[DFT-HSE06] hexagonal BN, Mg substituting for B (Mg_B), at the measured lattice, charge +1, spin 1, about C3v symmetry, nucleus: B with 3 N at 1.44 Å, 3.75 Å from the atom with the most spin, mean of 6 alike (remark: in a test radical the isotropic part was over 25% off the all-electron value): smallest-magnitude principal value of the ¹¹B hyperfine tensor = 0.83 MHz, intermediate-magnitude principal value of the ¹¹B hyperfine tensor = 1.05 MHz, largest-magnitude principal value of A(¹¹B) = 2.38 MHz, core polarisation term of the ¹¹B isotropic HFCC = -0.14 MHz